Computed values

Crystal & Symmetry & System & Functional & Remark & Result \\
\hline
orthorhombic YAsO & Imm2 & - & DFT-r2SCAN & - & lattice constant a 3.931 Å; lattice constant b 14.20 Å; lattice constant c 3.960 Å; density 5.404 g/cm³; mean distance to the nearest neighbour 2.358 Å; shortest distance between two atoms 2.247 Å \\
tetragonal LaCoGe$_{3}$ & I4mm & Ge-site In (5-fold site), site fraction 1/15 & DFT-PBEsol & - & density of states within about 0.4 eV of the Fermi level 0.399 states/eV per atom \\
Sc2InS4 & I41/amd & - & mBEEF & - & density of states within about 0.4 eV of the Fermi level 0.361 states/eV per atom \\
(110)-oriented orthorhombic Mg$_{3}$ZrPt$_{2}$ surface & Pmc2$_{1}$ & thickness t = 7.4 Å & DFT-r2SCAN & - & calculated band gap 0.0 eV \\
Hg4ZnSe2Te3 & Imm2 & neutral Te vacancy (site 1 of 3), 30-atom cell & HSEsol & - & calculated widest gap near the Fermi level 0.779 eV; calculated gap between filled and empty levels 0.779 eV \\
orthorhombic Ba$_{2}$Al$_{4}$Si$_{3}$Ge & C222 & Si-site Sb (5-fold site), site fraction 1/9 & DFT-PBEsol & - & density of states within about 0.4 eV of the Fermi level 0.382 states/eV per atom \\
HfZrMo & - & (100)-oriented slab, approx. thickness 8 Å, Nb instead of the outermost Zr & DFT-HSE06 & - & density of states within about 0.2 eV of the Fermi level 0.815 states/eV per atom \\
tetragonal Pt$_{4}$Ag$_{5}$ & I4/mmm & - & DFT-PBEsol & - & lowest optical phonon at the zone centre (negative if imaginary) 94.49 cm⁻¹ \\
(110)-oriented monoclinic Pt$_{3}$Sn$_{4}$ surface & C2/m & thickness t = 8.0 Å & DFT-HSE06 & doubtful: it includes the strain energy of another functional's geometry & surface energy 1.1 J/m² \\
orthorhombic Cs$_{2}$YbBrCl$_{3}$ & Immm & - & DFT-PBEsol & - & shear modulus (Hill average) 8.94 GPa; Young's modulus (Hill average) 23.38 GPa; highest zone-centre vibration of the computed cell 244.9 cm⁻¹; energy of mixing from Cs2YbCl4 and Cs2YbBr4 in the I4/mmm structure 19.52 meV/atom; Poisson's ratio (Hill average) 0.308; longitudinal speed of sound in a polycrystal 2.779 km/s \\
tetragonal AgHg$_{2}$AlS$_{4}$ & I$\bar{4}$2m & - & DFT-PBEsol & - & formation energy -0.5 eV per atom \\
Al2Ga4SeS5 & Cm & - & PET-MAD-S 1.6+D3(BJ) (machine-learned potential) & - & shear modulus (Hill average) 21.04 GPa; Young's modulus (Hill average) 53.30 GPa; highest zone-centre vibration of the computed cell 446.1 cm⁻¹; Poisson's ratio (Hill average) 0.266 \\
Co3Pt2Ni3 & P-4m2 & - & DFT-PBEsol & - & density of states within about 0.4 eV of the Fermi level 1.234 states/eV per atom; spin polarisation near the Fermi level -54.81 %; largest spin moment on one atom 1.812 μB \\
tetragonal FePd$_{5}$Sb & P4/mmm & neutral missing Sb atom, calculated in a cell of 28 atoms & DFT-PBEsol & - & mean outward shift of the defect site's first shell of neighbours -0.119 Å; largest shift of a host atom 0.142 Å \\
Ti3Pd3Ge2Si & P-62m & - & DFT (LDA) & - & density of states within about 0.2 eV of the Fermi level 0.541 states/eV per atom \\
orthorhombic Zr$_{3}$Mn$_{3}$Ir$_{3}$SiGe$_{2}$ & Imm2 & - & SevenNet-l3i5 (machine-learned potential) & doubtful: it relaxed to a cell whose proportions differ from the given one's by over 8% & volume 15 Å³ per atom \\